First-principles data

Compound & Symmetry & Case & Method & Remark & Result \\
\hline
pristine Cu(111) & - & reaction [C4H9S]* + MoCl5 → Cl* + [C4H9S]MoCl4 at a full inhibitor layer of butanethiol (bound by BuSH → C4H9S* + ½ H2; 6.1 per nm²), less one molecule per cell,, 1.48 nm² periodic slab, gas held at 10 Pa & transition-state theory on r2SCAN+rVV10 & not checked against measurements; each molecule is taken to wait as the bound ion; from a constrained structure, not a true saddle; the top may be a constrained point on the way into the layer; with estimated vibrations & log10 γ (γ = reaction probability per collision) at 400 °C 0.0 \\
the gas-phase abstraction TaBr5 + CH3 → TaBr4 + CH3Br & - & - & ωB97M-V//ωB97X-D3(BJ) & - & Eckart tunnelling correction κ for the highest-energy TS at 100 °C 1.1; Eckart tunnelling correction κ for the highest-energy TS at 200 °C 1.1; Eckart tunnelling correction κ for the highest-energy TS at 300 °C 1.1; Eckart tunnelling correction κ for the highest-energy TS at 400 °C 1 \\
CHCHCHCH_ads → CHCHCHC_ads + H_ads on silicon-terminated tetragonal MoSi$_2$(112) & - & - & optB88-vdW//rev-vdW-DF2 & the same calculation in rev-vdW-DF2 missed its lab check & energy barrier for the surface reaction from the adsorbed initial state 0.86 eV \\
α-cristobalite SiO2(101) with 4.9 single silanols per nm² & - & reaction O-Sn(NMe2)3* + NH3 → O-Sn(NH2)(NMe2)2* + HNMe2 (co-reactant's ligand exchange; following O-H* + Sn(NMe2)4 → O-Sn(NMe2)3* + HNMe2; the grafted Sn is bonded to one O of the surface), 1.63 nm² cell & rev-vdW-DF2//r2SCAN+rVV10 & r2SCAN+rVV10 missed its lab check on barriers & activation barrier from the adsorbed state 0.45 eV; energy of the transition state above the separated reactants -0.27 eV; reverse activation energy from the adsorbed products 0.44 eV; overall activation energy, largest rise from any state to a later one, with desorption included 0.78 eV \\
the reaction CH3CH2CH2CH3* → CH3CH2CH2CH2* + H* on Al/Rh-terminated RhAl(110) & - & - & rev-vdW-DF2 & - & length of the breaking C-H bond in the transition state 1.67 Å; TS imaginary mode frequency with a frozen slab (absolute value) 877 cm⁻¹; transition-state net Bader charge of the adsorbate -0.15 e; E$_{ZPE}$(TS) − E$_{ZPE}$(IS) -0.12 eV \\
H$_2$S on an otherwise clean Pt(111) surface & - & molecular adsorption, coverage 0.94 nm⁻² & r2SCAN+rVV10 & - & net Bader charge of the adsorbate 0.30 e; change in surface work function due to the adsorbate -0.84 eV \\
O loss from CH$_3$C(O)$_2$CHC(CH$_3$)O* to give acac* + O* on Mo(110) & - & acac: acetylacetonate & harmonic transition-state theory on rev-vdW-DF2 & this method missed its lab check on barriers & log10 of the forward rate constant in s⁻¹ at 200 °C 12.7; log10 of the forward rate constant in s⁻¹ at 300 °C 12.8; log10 of the forward rate constant in s⁻¹ at 400 °C 12.8; log10 of the backward rate constant in site⁻¹ s⁻¹ at 300 °C and unit coverages 0.3 \\
corundum (Al$_2$O$_3$) & - & aluminum self-interstitial (Al$_\text{i}$), charge -2, spin 1/2, about C3 symmetry, nucleus: O with 3 Al at 1.75 to 1.80 Å, 2.96 Å from the atom with the most spin, mean of 3 alike & DFT-HSE06 & the state is in doubt & smallest-magnitude principal value of the ¹⁷O hyperfine tensor -33.7 MHz; ¹⁷O HFC principal value A$_{ii}$ (second largest in magnitude) -34.0 MHz; ¹⁷O A-tensor eigenvalue of largest magnitude -55.1 MHz; core correction A$_{1c}$ to the ¹⁷O Fermi-contact hyperfine coupling 4.93 MHz \\
gas-phase electron-impact dissociative ionization NbBr + e⁻ → Nb⁺ + Br + 2e⁻ & - & - & B2GP-PLYP-D3(BJ)//ωB97X-D3(BJ) & not checked against measurements; includes a large, rough spin-orbit shift; an atom's spin-orbit lowering may be too small & thermodynamic threshold energy at 0 K 10.67 eV \\
Σ15 (5-12)[11-2] symmetric tilt grain boundary in diamond-cubic Ge & - & - & DFT-r2SCAN & from thin grains and few k-points, so it can be tenths of an eV off; may depend on the cell's size & theoretical energy gap 0.62 eV \\
regular C-C bond with added F near the interface of SiO2 on the polar faces of 4H-SiC (model 4) & - & at a depth of 1.1 Å in 4H-SiC, measured from interface 1 between its Si face (0001) and SiO$_2$ & DFT-HSE06 & one site in one model; the passivant doesn't stay bonded at the defect; not checked against measurements & energy gain on capture of a free F atom (positive if bound) without change of the charge state -1 5.36 eV; BE w.r.t. free F atom (positive = bound, midgap E$_F$ in 4H-SiC) 2.58 eV; fluorine binding energy referenced to the isolated atom in the n-type limit (Fermi energy at the CBM of 4H-SiC, positive if favorable) 4.15 eV \\
two-atom system of uncharged Al and La in free space & - & ΔE = E$_{pair}$ − ΣE_atom, lowest electronic state identified & scalar-relativistic MP2 & not checked against measurements & interaction energy ΔE$_{int}$ at 0.25 Å 7732.9 eV; interaction energy ΔE$_{int}$ at 0.3 Å 5146.0 eV; interaction energy ΔE$_{int}$ at 0.35 Å 3519.4 eV; interaction energy ΔE$_{int}$ at 0.4 Å 2458.8 eV; interaction energy ΔE$_{int}$ at 0.45 Å 1774.3 eV; interaction energy ΔE$_{int}$ at 0.5 Å 1322.8 eV \\
gallium-doped wurtzite Al$_{0.67}$Sc$_{0.33}$N (8.33% of cation sites) & - & (0001) thin film, in-plane biaxial strain 0%, one Al$_{28}$Sc$_{16}$Ga$_4$N$_{48}$ quasirandom supercell, homogeneous ferroelectric switching along the path through the planar h-BN-like configuration & DFT (LDA) & - & spontaneous polarization P$_s$ (half the switched charge along c) 110.4 μC/cm2 \\
antipolar orthorhombic Hf$_{0.5}$Zr$_{0.5}$O$_2$ (space group Pbca) with substitutional scandium at 6.25% of cation sites, charge-compensating vacancies at 1.56% of O sites and uncompensated vacancies at another 1.56% of O sites & - & fully relaxed, single Hf$_{15}$Zr$_{15}$Sc$_2$O$_{62}$ SQS & HSE06 on r2SCAN+rVV10 geometries & not checked against measurements & ΔE vs. Pca2_1 -8.0 meV per formula unit \\
amorphous multicomponent oxide with In, Ga and Zn cations in a mole ratio of 3:2:1 & - & O atom (neighbours Zn at 1.98 Å (which has 4 O), In at 2.11 Å (6 O), In at 2.11 Å (6 O), In at 2.54 Å (7 O); 2.55 Å from the defect) at interstitial H (charge 0; as H on metal; nearest metals Zn at 1.7 Å, Zn at 2.3 Å, Ga at 2.9 Å, Ga at 3.2 Å and Ga at 3.3 Å) & LAK on r2SCAN geometries & a learned potential made the glass; the structure isn't a minimum in HSE06; this form is never the stable one in HSE06 & ¹⁷O Fermi contact term -56.8 MHz; smallest-magnitude principal value of the ¹⁷O hyperfine tensor -39.1 MHz; intermediate-magnitude principal component of the oxygen-17 hyperfine interaction -39.3 MHz; ¹⁷O hyperfine tensor eigenvalue of greatest magnitude -92.1 MHz \\
L12 Pt3Ag & Pm-3m & r2SCAN structure & DFT-PBEsol & - & G/A (ballistic) across (001) 1.09 ×10¹⁵ S/m²; G/A (ballistic) across (110) 1.09 ×10¹⁵ S/m²; G/A (ballistic) across (111) 1.06 ×10¹⁵ S/m² \\